| formula | space group | functional | refractive index anisotropy (Δn) | refractive index (RI) |
|---|---|---|---|---|
| Li₁₁ZrSb₅ | #8 | r2SCAN, of the electrons alone, at long wavelengths | 0.138 | 3.062 |
| BaGa₂GeS₆ | #1 | r2SCANh, of the electrons alone, at long wavelengths | 0.063 | 2.254 |
| ordered Mg₀.₅Cd₀.₅Se | #115 | r2SCANh, of the electrons alone, at long wavelengths | 0.012 | 2.233 |
| AgCuZnSiTe4 | I-4 | r2SCAN, of the electrons alone, at long wavelengths | 0.090 | 3.274 |